First-principles data

Formula & Theory & Remark & Result \\
\hline
4H silicon carbide (10-10)/tetragonal tin dioxide (110) heterojunction & r2SCAN+rVV10 with HSE06 band edges & - & barrier height for holes going from SiC to SnO$_{2}$ 1.14 eV; barrier height for electrons going from SnO$_{2}$ to SiC 1.42 eV \\
ZrSSe on MoSTe & r2SCAN+rVV10 with HSE06 band edges & unreliable, as it has next to no gap; this method failed a lab check: barrier for holes & barrier height for holes going from MoSTe to ZrSSe 1.08 eV \\
Im-3m Nb(110) on C2/m Al2O3(100) & r2SCAN+rVV10 & - & d$_{min}$ (film–substrate) 2.33 Å; potential step due to the interface dipole 1.55 eV \\
I-43m Li3NbO4(110) on P3221 SiO2(01-11) & r2SCAN+rVV10 & - & d$_{min}$ (film–substrate) 1.63 Å \\